{"formula": "orthorhombic MnCs2Se2", "sg": "Ibam", "case": "P_Se, 1 out of 12", "xc": "r2SCAN", "remark": "not the ground state", "M_tot per cell [Bohr magnetons]": 29, "maximum atom-resolved spin moment [Bohr magnetons]": 4.448}
{"formula": "monoclinic SiO2 (silica)", "sg": "C2/m", "case": "H_O (site 4 of 8), 1 out of 24", "xc": "r²SCAN+D3(BJ)-ATM", "M_tot per cell [Bohr magnetons]": 1, "maximum atom-resolved spin moment [Bohr magnetons]": 0.069}
{"formula": "CsK2InCl6", "sg": "R3", "case": "neutral In interstitial, 40-atom cell", "xc": "r2SCAN", "M_tot per cell [Bohr magnetons]": 1, "maximum atom-resolved spin moment [Bohr magnetons]": 0.363}
{"formula": "tetragonal InPt2Ti2Sb", "sg": "I-42d", "case": "Ti_Pt×, 24-atom supercell", "xc": "r2SCAN", "M_tot per cell [Bohr magnetons]": 4.02, "maximum atom-resolved spin moment [Bohr magnetons]": 1.305}
{"formula": "hexagonal TaMo2TiS8", "sg": "P-6m2", "case": "Fe_Mo, 1 out of 6", "xc": "r²SCAN+rVV10", "remark": "doubtful", "M_tot per cell [Bohr magnetons]": 0.645}
{"formula": "SrUO4", "sg": "R-3m", "case": "Cl substituting for O (10-fold site), 1 in 16", "xc": "LMBJ", "M_tot per cell [Bohr magnetons]": 1, "maximum atom-resolved spin moment [Bohr magnetons]": 0.377}
{"formula": "PbPoMnO6", "sg": "P312", "case": "neutral Pb interstitial, 27-atom cell", "xc": "mBJ", "M_tot per cell [Bohr magnetons]": 7, "maximum atom-resolved spin moment [Bohr magnetons]": 2.503}
{"formula": "PbFe2P4O14", "sg": "P-1", "case": "neutral Pb-on-Fe antisite (site 2 of 2), 42-atom cell", "xc": "r2SCAN", "remark": "not the ground state", "M_tot per cell [Bohr magnetons]": 16, "maximum atom-resolved spin moment [Bohr magnetons]": 4.113}
{"formula": "tetragonal Zn2TiO4 (zinc orthotitanate)", "sg": "P4322", "case": "Sn_Zn (6-fold site), 1 out of 8", "xc": "AK13", "M_tot per cell [Bohr magnetons]": 2, "maximum atom-resolved spin moment [Bohr magnetons]": 0.875}
{"formula": "MgTe", "sg": "F-43m", "case": "Ga substituting for Mg, 1 in 16", "xc": "SCAN+rVV10", "M_tot per cell [Bohr magnetons]": 1, "maximum atom-resolved spin moment [Bohr magnetons]": 0.266}
{"formula": "Ruddlesden-Popper Ba2SnO4", "sg": "I4/mmm", "case": "Mo substituting for Sn, 1 in 5", "xc": "PBEsol+U", "M_tot per cell [Bohr magnetons]": 2.001, "maximum atom-resolved spin moment [Bohr magnetons]": 1.798}
{"formula": "cubic Ag4TeO4S", "sg": "P213", "case": "Mn_Ag (6-fold site), 1 out of 16", "xc": "r2SCAN", "remark": "doubtful: the moment doesn't fit the electron count, so bands are partly filled on this k-mesh", "M_tot per cell [Bohr magnetons]": 4.25, "maximum atom-resolved spin moment [Bohr magnetons]": 4.074}
{"formula": "monoclinic AgCsTeS3", "sg": "P21/c", "case": "Cd_Ag, 1 out of 4", "xc": "TASK", "remark": "doubtful", "M_tot per cell [Bohr magnetons]": 1.016}
{"formula": "rhombohedral Li2SiTeO6", "sg": "R3", "case": "V_Si×, 70-atom supercell", "xc": "r²SCAN+D3(BJ)", "M_tot per cell [Bohr magnetons]": 4, "maximum atom-resolved spin moment [Bohr magnetons]": 0.657}
{"formula": "BaYF5", "sg": "P4/mmm", "case": "neutral Ba vacancy, 28-atom cell", "xc": "SOGGA", "M_tot per cell [Bohr magnetons]": 2, "maximum atom-resolved spin moment [Bohr magnetons]": 0.262}
{"formula": "ZnSiO3", "sg": "Ibam", "case": "Be substituting for Si, 1 in 8", "xc": "r2SCAN", "M_tot per cell [Bohr magnetons]": 2, "maximum atom-resolved spin moment [Bohr magnetons]": 0.440}
{"formula": "MgCd2HgS4", "sg": "I-42m", "case": "Ag substituting for Mg, 1 in 4", "xc": "PBEsol+D3(BJ)", "remark": "doubtful", "M_tot per cell [Bohr magnetons]": 0.060, "maximum atom-resolved spin moment [Bohr magnetons]": 0.012}
{"formula": "TiSiC2", "sg": "P-4m2", "case": "neutral C vacancy (next to 2 Si and 2 Ti), 32-atom cell", "xc": "SCAN+rVV10", "remark": "doubtful", "M_tot per cell [Bohr magnetons]": 0.222, "maximum atom-resolved spin moment [Bohr magnetons]": 0.057}
{"formula": "orthorhombic InScMgS4", "sg": "Imma", "case": "As_S (next to 1 In, 2 Mg and 1 Sc), 1 out of 16", "xc": "r2SCAN", "M_tot per cell [Bohr magnetons]": 1, "maximum atom-resolved spin moment [Bohr magnetons]": 0.435}
{"formula": "rhombohedral NiMnCa3O6", "sg": "R-3c", "case": "Mn_Ni×, 44-atom supercell", "xc": "r²SCAN-L", "remark": "not the ground state", "M_tot per cell [Bohr magnetons]": 23, "maximum atom-resolved spin moment [Bohr magnetons]": 4.389}
{"formula": "spinel MnYb2S4", "case": "V_Yb×, 28-atom supercell", "xc": "HSE06", "remark": "4f moments left out", "M_tot per cell [Bohr magnetons]": 17, "maximum atom-resolved spin moment [Bohr magnetons]": 4.333}
{"formula": "tetragonal Ga4N3P", "sg": "I-42m", "case": "C_N (site 2 of 2), C doping level: 8.33%", "xc": "LDA", "remark": "doubtful", "M_tot per cell [Bohr magnetons]": 0.333, "maximum atom-resolved spin moment [Bohr magnetons]": 0.064}
{"formula": "monoclinic PtNiLa2O6", "sg": "C2/m", "case": "Ga_Ni, 1 out of 4", "xc": "PBEsol", "remark": "not the ground state", "M_tot per cell [Bohr magnetons]": 5, "maximum atom-resolved spin moment [Bohr magnetons]": 1.300}
{"formula": "Sr2ZrTiO6", "sg": "I4/m", "case": "neutral Sr vacancy, 30-atom cell", "xc": "PBEsol", "remark": "doubtful: the moment doesn't fit the electron count, so bands are partly filled on this k-mesh", "M_tot per cell [Bohr magnetons]": 1.824, "maximum atom-resolved spin moment [Bohr magnetons]": 0.131}
{"formula": "epsilon-molybdenum(VI) oxide", "case": "Sn_Mo, 1 out of 8", "xc": "rVV10", "M_tot per cell [Bohr magnetons]": 2, "maximum atom-resolved spin moment [Bohr magnetons]": 0.942}
{"formula": "karrooite (magnesium dititanate)", "case": "As_Mg, 1 out of 6", "xc": "PBEsol", "remark": "doubtful: the moment doesn't fit the electron count, so bands are partly filled on this k-mesh", "M_tot per cell [Bohr magnetons]": 0.715, "maximum atom-resolved spin moment [Bohr magnetons]": 0.072}
{"formula": "monoclinic zirconium dioxide", "sg": "P21/c", "case": "Ru_Zr, Ru doping level: 12.5%", "xc": "PBEsol", "M_tot per cell [Bohr magnetons]": 2, "maximum atom-resolved spin moment [Bohr magnetons]": 1.170}
{"formula": "Zn3V2O8", "sg": "Cmce", "case": "W substituting for Zn (site 2 of 2), 1 in 6", "xc": "r²SCAN+D3(BJ)-ATM", "M_tot per cell [Bohr magnetons]": 4, "maximum atom-resolved spin moment [Bohr magnetons]": 0.888}
{"formula": "cubic MnRbFrF6", "sg": "F-43m", "case": "Rb_Fr×, 36-atom supercell", "xc": "PBEsol", "M_tot per cell [Bohr magnetons]": 12, "maximum atom-resolved spin moment [Bohr magnetons]": 2.487}
{"formula": "trigonal Al4Ga4Te3Se5", "sg": "P3m1", "case": "Sb_Se (site 2 of 5), 1 out of 20", "xc": "PBEsol+D3", "remark": "doubtful: the moment doesn't fit the electron count, so bands are partly filled on this k-mesh", "M_tot per cell [Bohr magnetons]": 0.878, "maximum atom-resolved spin moment [Bohr magnetons]": 0.244}
{"formula": "monoclinic BiTl2ScSe4", "sg": "P2/m", "case": "Bi_Tl× (site 1 of 2), 32-atom supercell", "xc": "r2SCAN", "M_tot per cell [Bohr magnetons]": 0.000, "maximum atom-resolved spin moment [Bohr magnetons]": 0.000}
{"formula": "Cu2ZrSSeTe", "sg": "P-1", "case": "neutral Se-on-Cu antisite (next to 1 Cu, 2 S, 2 Se and 2 Zr), 24-atom cell", "xc": "r²SCANh", "remark": "doubtful", "M_tot per cell [Bohr magnetons]": 0.500, "maximum atom-resolved spin moment [Bohr magnetons]": 0.162}